DFT results

[r²SCAN] ScZrSi (P4/nmm): absorption of a small sphere in water (400 to 700 nm) = 15 μm²/μm³, absorption of a small sphere in water (700 to 1350 nm) = 5.7 μm²/μm³
[r²SCAN] monoclinic Pt₅CuZn₆ (P2/m): colour CIELAB (L*) = 81, colour CIELAB (a*) = 1, colour CIELAB (b*) = 5, colour CIELAB (C*) = 5
[r2SCAN+rVV10] orthorhombic Sr₃Ag₂Bi₃ (Cmcm): volume = 30.8 Å³/atom
[r2SCAN+rVV10] Rb2Ag2ZrS4 (C222): energy above hull = 17 meV/atom, cohesive energy = 4.11 eV/atom, density = 4.15 g/cm³
[r2SCAN+rVV10] orthorhombic Cs₂TiCu₂Po₄ (C222): nearest neighbours (Cu–Po) = 2.69 Å, nearest neighbours (Ti–Po) = 2.71 Å, nearest neighbours (Cs–Po) = 3.91 Å
[r2SCAN shifted to the HSE06 gap] trigonal NaScF₄ (P3₁): refractive index at long wavelengths = 1.46, electronic permittivity = 2.14, refractive index at 589 nm = 1.47, birefringence at long wavelengths = 0.021, birefringence at 589 nm = 0.022, Abbe number = 82; vs experiment: NaScF4 (hexagonal): refractive index = 1.431 (at 589 nm, in the basal plane)
[r²SCAN] rhombohedral CuTiS₂ (R3m): mean Bader charge (Cu) = 0.55 e, mean Bader charge (Ti) = 1.62 e, mean Bader charge (S) = -1.09 e
[r²SCAN] YSc5Ga6 (Immm): unscreened plasma energy of free electrons = 3.77 eV, least unscreened plasma energy over polarisations = 3.71 eV, lowest plasmon = 14.24 eV, plasmonic quality −ε1/ε2 at 633 nm = 0.02, sunlight absorbed by an opaque piece = 41 %, daylight through a 10 nm film = 18 %